First-principles data

compound; case; functional; ⁶⁷Zn quadrupolar coupling constant C_Q [MHz]; η_EFG; integrated spin magnetization in the atom's Voronoi volume [electrons]; net s-electron spin within the atom's projector augmented-wave sphere [electrons]; integrated p spin density inside the atomic PAW sphere [electrons]; d contribution to the site's PAW-sphere spin magnetisation [electrons]
zincite (ZnO); interstitial N atom, charge 0, spin 1/2, about Cs symmetry, nucleus: Zn with 1 N at 1.93 Å and 3 O at 1.96 to 1.97 Å, 1.93 Å from the atom with the most spin; DFT-HSE06; -11.5; 0.66; 0.004; -0.006; -0.005; 0.011